Simulation summary

1. zinc-blende Ge0.5Si0.5, point defect Ta_Si: HSE zero-phonon energy for electron capture at a centre of charge +1 0.68 eV, Franck–Condon shift for electron capture at charge +1 0.09 eV, mean phonon energy E_ph for capture of an electron by the +1 charge state 25 meV, S (Huang–Rhys, lower bound) for e⁻ capture at q = +1 3.7, classical activation energy for non-radiative electron capture by a centre of charge +1 0.92 eV, photoluminescence peak energy for radiative recombination of a conduction-band electron with the defect in charge state +1 0.58 eV
2. amorphous InGaZnO4 (cooled at 270 K/ps), O atom (bonded to 1 In, 1 Ga and 1 Zn; 3.71 Å from the defect) at an O vacancy (charge +2; the missing O was bonded to 3 In; nearest metals In at 2.3 Å, In at 2.5 Å, In at 2.7 Å, In at 3.2 Å and Ga at 3.5 Å): LAK on r2SCAN geometries (remark: such values missed their lab check; a learned potential made the glass) ¹⁷O C_Q 4.03 MHz
3. V_O + N near the interface of a-Al2O3 on a-InGa3Zn2O8, 0.8 Å into the amorphous InGa3Zn2O8 from interface 2: HISS (remark: one site in one model; includes a wider rearrangement of the stack; the same calculation in HSE06 missed its lab check) thermodynamic transition level ε(+4/+3) relative to the valence band maximum of amorphous InGa3Zn2O8 1.72 eV, thermodynamic transition level ε(+3/+1) relative to the valence band maximum of amorphous InGa3Zn2O8 2.01 eV
4. dissociative electron ionisation of an isolated PH(OH) molecule into P(OH)⁺, atomic hydrogen and 2 outgoing electrons: ωB97M-V//ωB97X-D3(BJ) (remark: not checked against measurements) thermochemical onset at 0 K 11.43 eV
5. zinc-blende BP in F-43m, interstitial O: r²SCAN Bader charge of the O atom in charge state 0 -1.64 e
6. Ru in No. 194, Ag_Ru at the (10-11) CTB: r²SCAN Ag Bader charge, tighter site in the fault plane -0.16 e, distance from Ag to its nearest atom, on the tighter site in the fault plane 2.604 angstrom, QTAIM charge of Ag at a site remote from the fault -0.12 e, shortest bond length of Ag in the bulk-like region away from the fault 2.699 angstrom, relaxation volume far from the fault 3.1 Å^3
7. LiIr intermetallic in No. 187, averaged over orientations, single crystal with fully diffuse surfaces: PBEsol + a Boltzmann size-effect model (remark: not checked against measurements; its bulk resistivity comes from a calculation that missed its lab check) ρ_film (5 nm, 295 K) 820 uOhm cm, ρ_film (10 nm, 295 K) 590 uOhm cm, ρ_film (20 nm, 295 K) 468 uOhm cm, ρ_film (50 nm, 295 K) 397 uOhm cm
8. gas-phase dissociation Si(OMe)3(StBu)⁻ (in loosely held pieces) → Si(OMe)3⁻ + StBu: ωB97M-V//ωB97X-D3(BJ) (remark: not checked against measurements) energy of dissociation at 0 K 2.95 eV